Computed values

crystal; space group; system; method; remark; result
bare W(110); -; "reaction Hf(NMe2)4 → Hf(NMe2)3* + NMe2* (Hf(NMe2)4 = tetrakis(dimethylamido)hafnium) at a full inhibitor layer of isopropanol (bound by iPrOH → C3H7O* + ½ H2; 4.0 per nm²), less one molecule per cell,, 1.48 nm² cell"; optB88-vdW//r²SCAN+rVV10; "not checked against measurements; a product has no bond to the surface, and might desorb; includes a rearrangement of the surface; the inhibitors move aside, over an unknown barrier"; reaction energy (from the separated reactants to the adsorbed products) -1.28 eV
c-silicon; -; Cᵢ–Au_Si, charge 0, spin 3/2, about Cs symmetry, nucleus: Si with 1 C at 1.83 Å, 3 Si at 2.32 to 2.50 Å and 1 Au at 2.48 Å, 1.83 Å from the atom with the most spin; DD-PBE0 on HSE06 geometries; "a state with opposed spins is lower; the ground state is unsure"; net spin on the atom (in its Voronoi cell) 0.146 electrons
HZO; #7; V_O–Al_Hf, polar orthorhombic phase, Hf and Zr in alternate (001) planes, charge 0, spin 1/2, on the O site with 2 Hf and 2 Zr at a mean 2.19 Å, about C1 symmetry, nucleus: Hf with 6 O at 2.03 to 2.21 Å, with the most spin; PBEsol on HSE06 geometries; "hardly checked against measurements for such a metal; the isotropic part lacks core polarization"; "isotropic ¹⁷⁷Hf hyperfine coupling a 126 MHz; axial ¹⁷⁷Hf hyperfine coupling b (A∥ = a + 2b) 10.4 MHz"
the first intermediate in the aqueous cleavage of the Si-N bond of Si(NH2)2F-N(SiH3)2 (a cluster model of silicon nitride) by water (helped by H3PO4); -; "3 further explicit waters, etchant at 1 mol/L, associative path; at this point: adduct"; ωB97M-V/SMD//B3LYP-D4; -; "Si-N Wiberg bond order (bond to the leaving group) 0.75; intrinsic atomic orbital charge on the central Si 1.81 e; intrinsic atomic orbital charge on the leaving N -1.32 e; Si-O Wiberg bond order (new bond) 0.43"
the aqueous cleavage of the Si-Sn bond of SiF3-SnH3 (a cluster model of SiGeSn) by OH⁻; -; 3 further explicit waters, etchant at 1 mol/L, associative path; ωB97M-V/C-PCM//B3LYP-D4; "this method missed its lab check; no saddle was found, so a constrained structure stands in for it; in ωB97M-V/SMD it lies below a neighboring minimum, so is no barrier from that side"; Gibbs energy of the first transition state relative to the separated reactants (Si-O forms and H transfer, 25 °C) 34.8 kJ/mol
gaseous NiClBr; -; name: bromochloronickel; ωB97X-D3(BJ); -; "Ni-Cl distance 2.068 Å; Ni-Br distance 2.198 Å; Br-Ni-Cl angle 180 degrees"
coherently strained Re on Al(110); -; 3 monolayers; r²SCAN+rVV10; -; "work function 4.50 eV; shortest distance from the first layer to substrate Al 2.67 Å; magnitude of the top layer's Hirshfeld spin moment per atom 0.00 μB; top layer's d-band centre relative to the Fermi level -0.83 eV"
bare CoSi₂(111) slab with a Si-Co-Si top trilayer; -; inhibitor layer of butanethiol (bound by BuSH → C4H9S* + H*), 1.10 nm² cell; rev-vdW-DF2//r²SCAN+rVV10; r2SCAN+rVV10 missed its lab check on layers' densities and losses; saturation coverage (until sites run out or further molecules gain over 1.1 eV less than the first) 4.6 molecules per nm²
monoclinic ZrO₂, space group P21/c, with Ge substituted on 6.25% of the cation sublattice; -; clamped to the polar phase's (001) plane at +3% biaxial strain, in its own lowest orientation, one quasi-random Zr30Ge2O64 cell; r2SCAN; not checked against measurements; "shortest edge of the pseudocubic cell 5.097 Å; middle edge of the pseudocubic cell 5.205 Å; longest edge of the pseudocubic cell 5.478 Å"
(101)-oriented α-cristobalite SiO₂ with 4.9 single surface silanol groups per square nanometer; -; etch step (*NH)SiF3 + H2O(g) → *NH2 + SiF3(OH)(g) (H2O breaking the last Si-N back bond), 1.63 nm² cell; r²SCAN+rVV10; -; length of the new N-H bond in the product 1.01 Å
Me2S adsorbed on bare Cu(111); -; coverage 1.14 per nm², intact; vdW-DF2; -; shortest bond from adsorbate S to surface Cu 2.53 Å
H_i defect in amorphous In-Ga-Zn oxide, cation ratio In:Ga:Zn = 5:1:6; -; mean over samples, Fermi level at the conduction band minimum, against ½H2; HSE06 (relaxed in HSE06); "a learned potential made the glass; not checked against measurements"; "formation energy at the most stable site (charge +1) -1.16 eV; formation energy at the most stable site (charge -1, counting only the hydride at -1) 0.76 eV"
amorphous Al2O3 with 7.2 OH per nm²; -; FC6H4NH2 adsorbed, 1.11 nm² cell; r²SCAN+rVV10; "one patch of a glass that a learned potential made; the slab has a lower form"; "shortest distance from the molecule's N to the surface's Al 2.10 Å; net Bader charge of the adsorbed molecule 0.03 e"
amorphous In₂O₃ (a-In₂O₃); -; O atom (bonded to 4 In at 2.14 to 2.27 Å), defect-free, quenched sample 2; r2SCAN; "such values missed their lab check; a learned potential made the glass"; "quadrupole coupling C_Q of ¹⁷O -2.21 MHz; field-gradient asymmetry η 0.63"
uncovered (0001) face of cobalt; -; reacted CoCp2 (split into C10H8Co (on Co) and 2 × H (on Co)), coverage 1.19 per nm²; r²SCAN on r²SCAN+rVV10 geometries; other products may be lower; work function with the adsorbate 2.92 eV
exchange reaction Rh(CH₂CHCH₂)₃(g) + SiH₂I₂(g) → Rh(CH₂CHCH₂)₂I(g) + SiH₂ICH₂CHCH₂(g); -; -; r²SCAN-D4//ωB97X-D3(BJ); not checked against measurements; reaction enthalpy at 298 K -6.6 kJ/mol
amorphous In-Ga-Zn oxide (In:Ga:Zn = 1:2:1); -; "O atom (neighbours Ga at 1.84 Å (which has 4 O), Ga at 1.86 Å (4 O), Zn at 1.90 Å (4 O); 2.65 Å from the defect) at an O vacancy holding one H (charge +1; as H on metal; the missing O was bonded to 3 Ga; nearest metals Ga at 1.7 Å, Ga at 2.7 Å, Zn at 3.2 Å, Ga at 3.3 Å and Zn at 3.5 Å)"; LAK on r²SCAN geometries; "such values missed their lab check; a learned potential made the glass"; "quadrupole coupling C_Q of ¹⁷O 5.40 MHz; field-gradient asymmetry η 0.38"
dissociative electron attachment to gas-phase AsFCl₂ yielding AsCl₂⁻ + F; -; -; PBE0-D3(BJ)//ωB97X-D3(BJ); "not checked against measurements; a ground state's spin is unsure"; thermochemical threshold energy at 0 K 2.73 eV
β-gallium(III) oxide; -; C_O–C_O, charge -2, at a 3-fold site of O, Ci but nearly C2h symmetry, local vibrational mode: the 2nd highest of 3, shared by the defect's C and C; HSE06 at r²SCAN's lattice; "its lab check passed, but had no case like this; may lie within the host's longitudinal optical band"; harmonic wavenumber 859 cm-1
the gas-phase dissociative ionization e⁻ + CH2=NH → CH2⁺ + NH + 2 e⁻; -; parent molecule: methanimine; r²SCAN-D4//ωB97X-D3(BJ); -; thermochemical threshold energy at 0 K 16.91 eV
adsorbed NO on the Al/Ir-terminated (110) surface of IrAl; -; 1.02 nm² cell; RPBE//rev-vdW-DF2; not checked against measurements; "mean adsorption energy per adsorbate (negative if bound) (1.0 per nm²) -1.58 eV; mean adsorption energy per adsorbate (negative if bound) (3.9 per nm²) -1.15 eV; mean adsorption energy per adsorbate (negative if bound) (5.9 per nm²) -1.08 eV; mean adsorption energy per adsorbate (negative if bound) (7.8 per nm²) -1.02 eV; mean adsorption energy per adsorbate (negative if bound) (9.8 per nm²) -0.86 eV; mean adsorption energy per adsorbate (negative if bound) (11.7 per nm²) -0.76 eV"
zinc-blende AlP; F-43m; O on P's site, charge +1, O relaxed off the site, no free-carrier scattering, 1e20 defects/cm³; r²SCAN + T-matrix and Boltzmann transport; "this method missed its lab check on dopants that give free carriers; the defect's scattering is probably a little low"; "lattice thermal conductivity at 200 K 72.3 W/(m K); lattice thermal conductivity at 400 K 40.4 W/(m K); lattice thermal conductivity at 600 K 28.9 W/(m K)"
the gas-phase dissociative ionization e⁻ + InMe2(nBu) → InMe(nBu)⁺ + CH3 + 2 e⁻; -; -; r²SCAN-D4//ωB97X-D3(BJ); not checked against measurements; thermochemical threshold energy at 0 K 7.99 eV
Si(001)-(2×1) with H on the surrounding sites and one subsurface As atom right under the reaction site; -; reaction Si2H6(g) → SiH3* + SiH3* (dissociative adsorption) at the two atoms of one dimer (bare Si and bare Si), 2.36 nm² cell; r²SCAN+rVV10; "this method missed its lab check on barriers; a lower path may exist"; "activation barrier (from the adsorbed state) 1.32 eV; transition-state energy (relative to the separated reactants) 0.90 eV; reverse barrier 2.65 eV; overall barrier (largest rise from any state to a later one) 1.32 eV"
amorphous In-Ga-Zn-O (In:Ga:Zn = 2:1:2); -; "O atom (neighbours Zn at 2.03 Å (which has 4 O), In at 2.09 Å (5 O), In at 2.12 Å (5 O), In at 2.34 Å (6 O); 2.43 Å from the defect) at an O vacancy (charge +2; the missing O was bonded to 2 In and 2 Zn; nearest metals In at 2.4 Å, Zn at 2.7 Å, In at 2.8 Å, Zn at 3.2 Å and In at 3.6 Å)"; r2SCAN; "such values missed their lab check; a learned potential made the glass; includes a lasting rearrangement of the glass"; "quadrupole coupling C_Q of ¹⁷O 2.59 MHz; field-gradient asymmetry η 0.77"
scission of surface-bound Rh(PF₃)₂ into surface-bound Rh(PF₃) and PF₃ on Rh(211); -; -; rev-vdW-DF2; the saddle is mainly another motion than the bond's breaking; "Rh-P distance in the transition state (breaking bond) 2.31 Å; magnitude of the transition state's imaginary frequency (rigid slab) 41 cm-1; net Bader charge on the adsorbate in the transition state -0.15 e; zero-point correction to the forward barrier -0.02 eV"
monoclinic (P21/c) ZrO2 with La on 3.12% of the cation sites, Ga on 3.12% of the cation sites and compensating vacancies on 1.56% of the O sites; -; stress-free, one quasi-random Zr30LaGaO63 cell; r²SCAN+rVV10; -; "mean Bader charge of La 2.13 e; mean Bader charge of Zr 2.68 e; mean Bader charge of Ga 2.02 e; mean Bader charge of O -1.34 e"
gaseous IrCp(CO)(NH3)⁺; -; doublet, cation of: ammine(carbonyl)(cyclopentadienyl)iridium; ωB97X-D3(BJ); -; zero-point energy 3.632 eV
low-density amorphous InGaZnO₄ (5.53 g/cm³); -; "In atom (with a share of the trapped electrons; neighbours O at 2.14, 2.16 and 2.18 Å; nearest metal Zn at 2.54 Å; 2.04 Å from the defect) at an O vacancy holding one H (charge -1; as H on metal; the missing O was bonded to 2 In, 1 Ga and 1 Zn; nearest metals Zn at 1.6 Å, In at 2.0 Å, In at 2.7 Å, Ga at 3.3 Å and Zn at 3.4 Å)"; r2SCAN; "such values missed their lab check, which had only other elements; a learned potential made the glass; metals trap two of the electrons, and in HSE06 such forms are almost never as stable as charge +1; includes a lasting rearrangement of the glass"; "quadrupole coupling C_Q of ¹¹⁵In -480 MHz; field-gradient asymmetry η 0.16"
H on O's site in a stack of orthorhombic Hf0.5Zr0.5O2 between TiN(111) electrodes with 5.6 more O per nm²; -; 1.2 Å from the electrode's outer plane at interface 2, at a site bonded to 3 Ti + 1 Zr, 6.3×10¹³ per cm²; LAK; one site in one model; "number of Bader electrons that the electrode gains from the defect 0.33; Bader charge of the H atom -0.82 e"
Nb/1H-WS₂ free-standing monolayer with one S2 double vacancy, both S atoms of a column removed (one Nb atom); -; -; HSE06+rVV10 on r²SCAN+rVV10 geometries; the same calculation in r2SCAN+rVV10 missed its lab check; "binding energy (at its deepest site, against the free atom, positive if bound) 5.14 eV; energy relative to the free atom (at the transition state for passing through) -1.14 eV; energy relative to an adatom on the pristine sheet (at its deepest site) -3.04 eV; energy relative to an adatom on the pristine sheet (at the transition state for passing through) 0.96 eV"
P2O5-SiO2 glass with an atomic ratio Si:P of 8:1 (model composition Si₃₂P₄O₇₄); -; reaction P-O + NH3 → P-NH2 + H-O of one molecule with one P-O bond, lowest found in a search over such bonds; r²SCAN on r²SCAN+rVV10 geometries; "barely checked against measurements; the glass is a bond-switching model; probably about 0.2 eV too low, to judge by coupled cluster on molecules; a higher saddle may lie on the way"; transition-state energy (relative to the free gas and the empty glass) 1.28 eV